DFT results

## Co4 Cu3 Fe1 Mn4 Ni4 (space group I4mm, #107), external pressure of 10 GPa
BLYP results
net magnetization: 1.30 μB per atom

## LiZrNbAg (space group Pmm2), +2% biaxial strain in the (100) plane, other dimensions held
DFT-PBE results
near-Fermi-level density of states (DOS, window half-width ≈ 0.2 eV): 1.017 states/eV per atom
⟨σ∥⟩ (tension positive): 3.232 GPa

## Cd1 S1 Te5 Zn5 (space group P3m1, #156)
PET-MAD-S 1.6 (machine-learned potential) results
bulk modulus B0: 48 GPa

## Al1 C1 Ta1 Ti1 (space group P-3m1, #164), ε_biax = +3% in the (0001) plane
PET-OMat-S (machine-learned potential) results
strain energy per atom: 24.59 meV atom⁻¹
⟨σ∥⟩ (tension positive): 8.766 GPa